Computed values

compound, space group, system, functional, remark, result
C6H2B2Cl2O4, P-1, under an applied pressure of 2 GPa, LDA, doubtful, harmonic mean of the directional hole effective masses 1.266 m0
CoHf2V3, R-3m, -, SCAN, -, electronic DOS in a window of about ±0.2 eV centered on the Fermi energy 0.723 states/eV per atom
CCr4NZn2, P-3m1, -, PET-OMat-S (machine-learned potential), -, stiffness matrix element C44 95.13 GPa; Poisson's ratio (Voigt–Reuss–Hill average) 0.241; polycrystalline longitudinal sound velocity 6.118 km/s; aggregate shear-wave velocity VS 3.575 km/s; Debye characteristic temperature from elastic data 528.4 K
CsRbNa4As2, Pmm2, -, GGA-PBEsol, doubtful: the gap is so narrow that the bands may be crossed or inverted, theoretical min. direct gap 0.125 eV